First-principles data

rev-vdW-DF2 predicts that substitutional W at the Nb site 0.7 Å below the Si-terminated NbSi2(10-12) surface has a nearest W–Nb separation of 3.12 Å.